Q: What does r2SCAN give for Pd8Sb2S (C2/m)?
A: The free-carrier plasma energy without interband screening is 3.67 eV, the smallest principal Drude plasma energy ħω_p is 2.56 eV, the localized surface plasmon resonance quality factor −ε$_1$/ε$_2$ at 633 nm is 0.12, the solar absorptance α$_s$ (opaque) is 43 %, the luminous transmittance of a 10 nm thick film is 30 % and the width of the energy range where the principal components of Re ε differ in sign is 0.00 eV.

Task: estimate the r2SCAN result for CrMn$_2$ (P$\bar{3}$m1).
Answer: free-carrier plasma energy without interband screening 4.08 eV, smallest principal Drude plasma energy ħω_p 3.83 eV, lowest plasmon frequency 14.52 eV, solar absorptance α$_s$ (opaque) 45 %, luminous transmittance of a 10 nm thick film 52 % and width of the energy range where the principal components of Re ε differ in sign 0.00 eV

Task: estimate the r2SCAN result for TiIrGe (P$\bar{6}$2c).
Answer: free-carrier plasma energy without interband screening 1.57 eV, smallest principal Drude plasma energy ħω_p 1.26 eV, lowest plasmon frequency 19.57 eV, solar absorptance α$_s$ (opaque) 46 %, luminous transmittance of a 10 nm thick film 17 % and width of the energy range where the principal components of Re ε differ in sign 0.00 eV

Task: estimate the r2SCAN result for Ca$_3$Cu$_4$Ge$_4$ (Immm).
Answer: free-carrier plasma energy without interband screening 3.85 eV, smallest principal Drude plasma energy ħω_p 3.46 eV, lowest plasmon frequency 14.82 eV, solar absorptance α$_s$ (opaque) 49 %, luminous transmittance of a 10 nm thick film 42 % and width of the energy range where the principal components of Re ε differ in sign 0.00 eV

Task: estimate the r2SCAN result for Ca$_3$Rh$_2$ (R$\bar{3}$).
Answer: free-carrier plasma energy without interband screening 2.03 eV, smallest principal Drude plasma energy ħω_p 1.91 eV, lowest plasmon frequency 9.84 eV, localized surface plasmon resonance quality factor −ε$_1$/ε$_2$ at 633 nm 0.08, solar absorptance α$_s$ (opaque) 46 % and luminous transmittance of a 10 nm thick film 33 %

Q: What does r2SCAN give for ScPdZnGa (F$\bar{4}$3m)?
A: The free-carrier plasma energy without interband screening is 4.81 eV, the lowest plasmon frequency is 13.94 eV, the localized surface plasmon resonance quality factor −ε$_1$/ε$_2$ at 633 nm is 0.61, the solar absorptance α$_s$ (opaque) is 43 %, the luminous transmittance of a 10 nm thick film is 32 % and the average interband dielectric loss factor ε″ over the 800–2500 nm band is 24.

Q: What does r2SCAN give for SrCoGe$_3$ (I4mm)?
A: The free-carrier plasma energy without interband screening is 3.66 eV, the smallest principal Drude plasma energy ħω_p is 3.29 eV, the lowest plasmon frequency is 15.64 eV, the localized surface plasmon resonance quality factor −ε$_1$/ε$_2$ at 633 nm is 0.02, the solar absorptance α$_s$ (opaque) is 41 % and the luminous transmittance of a 10 nm thick film is 25 %.

Q: What does r2SCAN give for HfNbZn6 (P4/mmm)?
A: The free-carrier plasma energy without interband screening is 4.21 eV, the smallest principal Drude plasma energy ħω_p is 3.83 eV, the lowest plasmon frequency is 14.88 eV, the localized surface plasmon resonance quality factor −ε$_1$/ε$_2$ at 633 nm is 0.02, the solar absorptance α$_s$ (opaque) is 47 % and the luminous transmittance of a 10 nm thick film is 37 %.

Task: estimate the r2SCAN result for Au$_8$Sn$_2$Ge (C2/m).
Answer: free-carrier plasma energy without interband screening 5.48 eV, smallest principal Drude plasma energy ħω_p 4.71 eV, lowest plasmon frequency 10.77 eV, localized surface plasmon resonance quality factor −ε$_1$/ε$_2$ at 633 nm 1.1, solar absorptance α$_s$ (opaque) 25 % and luminous transmittance of a 10 nm thick film 26 %

Q: What does r2SCAN give for Sc3Rh2Ge3 (Cmcm)?
A: The free-carrier plasma energy without interband screening is 2.42 eV, the smallest principal Drude plasma energy ħω_p is 1.93 eV, the lowest plasmon frequency is 17.25 eV, the solar absorptance α$_s$ (opaque) is 49 %, the luminous transmittance of a 10 nm thick film is 29 % and the width of the energy range where the principal components of Re ε differ in sign is 0.00 eV.

Q: What does r2SCAN give for ErMgPd (P$\bar{6}$2m)?
A: The free-carrier plasma energy without interband screening is 3.52 eV, the smallest principal Drude plasma energy ħω_p is 2.93 eV, the lowest plasmon frequency is 11.97 eV, the localized surface plasmon resonance quality factor −ε$_1$/ε$_2$ at 633 nm is 0.55, the solar absorptance α$_s$ (opaque) is 33 % and the luminous transmittance of a 10 nm thick film is 33 %.

Task: estimate the r2SCAN result for Ca2CuAuN (P21/m).
Answer: free-carrier plasma energy without interband screening 3.20 eV, smallest principal Drude plasma energy ħω_p 1.13 eV, lowest plasmon frequency 11.32 eV, solar absorptance α$_s$ (opaque) 58 %, luminous transmittance of a 10 nm thick film 36 % and width of the energy range where the principal components of Re ε differ in sign 0.58 eV

Task: estimate the r2SCAN result for Y$_3$Zn$_8$Ga$_3$ (Immm).
Answer: free-carrier plasma energy without interband screening 4.30 eV, smallest principal Drude plasma energy ħω_p 3.35 eV, lowest plasmon frequency 13.57 eV, localized surface plasmon resonance quality factor −ε$_1$/ε$_2$ at 633 nm 0.33, solar absorptance α$_s$ (opaque) 36 % and luminous transmittance of a 10 nm thick film 22 %

Q: What does r2SCAN give for La$_2$Rh$_4$IrB$_4$ (Fmmm)?
A: The free-carrier plasma energy without interband screening is 2.76 eV, the smallest principal Drude plasma energy ħω_p is 1.86 eV, the lowest plasmon frequency is 13.03 eV, the solar absorptance α$_s$ (opaque) is 48 %, the luminous transmittance of a 10 nm thick film is 24 % and the width of the energy range where the principal components of Re ε differ in sign is 0.00 eV.

Task: estimate the r2SCAN result for Zr5In3Se (P63/mcm).
Answer: free-carrier plasma energy without interband screening 2.10 eV, smallest principal Drude plasma energy ħω_p 1.93 eV, lowest plasmon frequency 15.55 eV, solar absorptance α$_s$ (opaque) 48 %, luminous transmittance of a 10 nm thick film 27 % and width of the energy range where the principal components of Re ε differ in sign 0.00 eV

Task: estimate the r2SCAN result for Ti2Nb2Rh (I4/mmm).
Answer: free-carrier plasma energy without interband screening 5.27 eV, smallest principal Drude plasma energy ħω_p 3.07 eV, lowest plasmon frequency 10.99 eV, localized surface plasmon resonance quality factor −ε$_1$/ε$_2$ at 633 nm 0.37, solar absorptance α$_s$ (opaque) 33 % and luminous transmittance of a 10 nm thick film 18 %

Task: estimate the r2SCAN result for Sr2PtAl3 (P63/mmc).
Answer: free-carrier plasma energy without interband screening 3.03 eV, smallest principal Drude plasma energy ħω_p 2.31 eV, lowest plasmon frequency 13.13 eV, solar absorptance α$_s$ (opaque) 47 %, luminous transmittance of a 10 nm thick film 26 % and width of the energy range where the principal components of Re ε differ in sign 0.00 eV

Task: estimate the r2SCAN result for Au$_2$ZrGe (P4/mmm).
Answer: free-carrier plasma energy without interband screening 3.74 eV, smallest principal Drude plasma energy ħω_p 3.02 eV, lowest plasmon frequency 13.25 eV, localized surface plasmon resonance quality factor −ε$_1$/ε$_2$ at 633 nm 0.00, solar absorptance α$_s$ (opaque) 40 % and luminous transmittance of a 10 nm thick film 18 %

Task: estimate the r2SCAN result for CaPdZn$_3$ (Cmcm).
Answer: free-carrier plasma energy without interband screening 4.72 eV, smallest principal Drude plasma energy ħω_p 4.07 eV, lowest plasmon frequency 11.38 eV, localized surface plasmon resonance quality factor −ε$_1$/ε$_2$ at 633 nm 0.91, solar absorptance α$_s$ (opaque) 28 % and luminous transmittance of a 10 nm thick film 33 %

Task: estimate the r2SCAN result for La$_3$Cu$_9$Zn$_2$ (Immm).
Answer: free-carrier plasma energy without interband screening 3.78 eV, smallest principal Drude plasma energy ħω_p 3.27 eV, lowest plasmon frequency 12.46 eV, localized surface plasmon resonance quality factor −ε$_1$/ε$_2$ at 633 nm 0.54, solar absorptance α$_s$ (opaque) 34 % and luminous transmittance of a 10 nm thick film 29 %

Task: estimate the r2SCAN result for TaV3C2 (Imma).
Answer: free-carrier plasma energy without interband screening 3.87 eV, smallest principal Drude plasma energy ħω_p 3.65 eV, lowest plasmon frequency 22.32 eV, solar absorptance α$_s$ (opaque) 43 %, luminous transmittance of a 10 nm thick film 22 % and width of the energy range where the principal components of Re ε differ in sign 0.00 eV

Q: What does r2SCAN give for Nb$_2$IrSi$_2$ (C2/m)?
A: The free-carrier plasma energy without interband screening is 2.51 eV, the smallest principal Drude plasma energy ħω_p is 2.30 eV, the lowest plasmon frequency is 21.26 eV, the solar absorptance α$_s$ (opaque) is 44 %, the luminous transmittance of a 10 nm thick film is 18 % and the width of the energy range where the principal components of Re ε differ in sign is 0.00 eV.

Q: What does r2SCAN give for Ir$_5$CuGa$_6$ (P2/m)?
A: The free-carrier plasma energy without interband screening is 4.79 eV, the smallest principal Drude plasma energy ħω_p is 3.71 eV, the lowest plasmon frequency is 20.09 eV, the localized surface plasmon resonance quality factor −ε$_1$/ε$_2$ at 633 nm is 0.10, the solar absorptance α$_s$ (opaque) is 42 % and the luminous transmittance of a 10 nm thick film is 27 %.

Task: estimate the r2SCAN result for PdGaSn (F$\bar{4}$3m).
Answer: free-carrier plasma energy without interband screening 7.49 eV, lowest plasmon frequency 13.95 eV, solar absorptance α$_s$ (opaque) 30 %, luminous transmittance of a 10 nm thick film 15 % and average interband dielectric loss factor ε″ over the 800–2500 nm band 16